Computed values

Compound & Space group & System & Functional & Result \\
\hline
P4PdS5 & Pbca & - & r2SCAN+rVV10 & theoretical density 2.61 g/cc; signed distance to the hull of all other phases (positive above) 44 meV atom⁻¹; energy of cohesion 3.66 eV per atom \\
Cl2OSi2 & C2/m & - & r2SCAN+D4 & cell volume per atom 25 Å3/atom \\
Al5Ba5Pb & P-6m2 & - & PBEsol with the coupling to phonons & Sommerfeld coefficient 13.31 mJ/(mol K²) \\
Ge2NiY & Immm & - & r2SCAN, from the Fermi surface & mean plasma frequency 3.90 eV \\
InGa2Al2Sb5 & R3m & - & r2SCAN+rVV10 & theoretical density 5.08 g/cc; signed distance to the hull of all other phases (positive above) 15 meV atom⁻¹; energy of cohesion 3.22 eV per atom \\
pyrochlore Lu2O7Sn2 & - & temperature: 300 & r2SCAN & maximum directional lattice thermal conductivity at 300 K from the Boltzmann transport equation with r2SCAN 2.25 W m-1 K-1; isotope-pure κph at T = 300 K, averaged over directions (BTE, r2SCAN) 2.26 W m-1 K-1; τ_4ph⁻¹/τ_tot⁻¹ for heat-carrying modes (r2SCAN-BTE, T = 300 K) 16 %; phonon MFP at 50% of cumulative κL at 300 K from the Boltzmann transport equation with r2SCAN 16.5 nm \\
BH6NaRb2 & P3m1 & - & r2SCAN+rVV10 & ΔEf -0.3 eV per atom \\
ClSeTi & Pmmn & - & r2SCAN & energy width ΔE of the transparent range above the lowest plasmon resonance 0.00 eV; photon-energy span of the hyperbolic band 1.22 eV; chroma in the L*a*b* color space 9; L* 60; CIE a* -7; colour coordinate b* 6 \\
Li3NbSe4 & Pmn2_1 & - & r2SCAN+rVV10 & net magnetization 0.0 μ_B/atom \\
CdSnSeBr2 & Cmcm & gap: HSE06, wavelength: 589, thickness: 500 & r2SCAN with independent particles and HSE06's gap, at long wavelengths & static refractive index in the independent-particle approximation 2.39; long-wavelength birefringence in the independent-particle approximation 0.082 \\
AlSb2S4Cl & C2/m & - & r2SCAN+rVV10 & net magnetization 0.0 μ_B/atom \\
Al2PdPt & Fm-3m & - & linear response in PBEsol & electron-phonon coupling constant λ 0.66 \\